Calculated properties

crystal, space group, system, theory, result
h-BN, -, "beryllium–vacancy defect pair (Be_{B}–Va_{B}), at the measured lattice, charge -1, spin 1/2, about C1 symmetry, nucleus: B with 3 N at 1.42 to 1.50 Å, 4.08 Å from the atom with the most spin", r²SCAN on HSE06 geometries, C_Q(¹¹B) 3.22 MHz; N↑ − N↓ in the atom's Voronoi cell 0.009 electrons
C, "Fd3̄m, cubic", "boron–tin defect pair (B_{C}–Sn_{C}), charge 0, spin 1/2, about C3v symmetry, nucleus: B with 3 C at 1.54 Å and 1 Sn at 1.94 Å, part of the defect and with the most spin", DFT-HSE06, C_Q(¹¹B) 2.09 MHz; asymmetry parameter η 0.00; N↑ − N↓ in the atom's Voronoi cell 0.361 electrons; l = 0 projected spin population in the atom's PAW sphere 0.025 electrons; p-orbital spin population in the atom's PAW sphere 0.245 electrons